Computed values

formula & space group & system & method & remark & result \\
\hline
Al$_5$BN$_3$As$_3$ & P3m1 & Se$_{\mathrm{As}}$ (site 3 of 3), 1 in 12 & r2SCAN+SOC & - & substitutional energy -0.24 eV \\
ordered Mg$_{0.25}$Hg$_{0.75}$S & P$\bar{4}$m2 & - & vdW-DF2 & - & cell volume per atom 28.0 Å3/atom \\
chalcopyrite CuBS$_2$ & - & Pt$_{\mathrm{Cu}}$, 1 in 8 & DFT-PBEsol & doubtful & substitutional energy 1.61 eV \\
MgCdZn2S4 & I-42m & - & DFT-PBEsol & - & elastic tensor component C$_{33}$ 93.03 GPa; elastic tensor component C$_{44}$ 33.08 GPa; maximum zone-centre vibrational frequency of the computational cell 371.2 cm-1; Poisson's ratio (Hill) 0.342; aggregate compressional wave velocity V$_P$ 5.112 km s⁻¹; aggregate shear-wave velocity V$_S$ 2.504 km s⁻¹ \\
Heusler ScCo$_2$Sn & - & Hf$_{\mathrm{Sc}}$, 1 in 8 & DFT-PBEsol & - & electronic DOS in a window of about ±0.4 eV centered on the Fermi energy 0.530 states/eV per atom; spin polarization near the Fermi level 28.15 %; net spin magnetization integrated over the cell 9.155 Bohr magnetons; maximum site-projected spin moment 0.691 Bohr magnetons \\
ordered In$_{0.375}$Ga$_{0.25}$Al$_{0.375}$As & Cm & neutral Al$_{\mathrm{In}}$ (site 2 of 3), 48-atom cell & hybrid DFT (HSE06) & - & computed widest band gap in the vicinity of the Fermi level 1.029 eV; computed energy gap between occupied and unoccupied states 1.029 eV \\
CoNi$_3$Cu$_4$ & P4mm & neutral Cu$_{\mathrm{Co}}$, 32-atom cell & r2SCAN+rVV10 & - & electronic DOS in a window of about ±0.4 eV centered on the Fermi energy 0.721 states/eV per atom; spin polarization near the Fermi level -57.09 %; net spin magnetization integrated over the cell 12.72 Bohr magnetons; maximum site-projected spin moment 2.076 Bohr magnetons \\
Rh8In & I4/mmm & (100) surface, 8.1 Å film & DFT (LDA) & - & electronic DOS in a window of about ±0.2 eV centered on the Fermi energy 1.753 states/eV per atom \\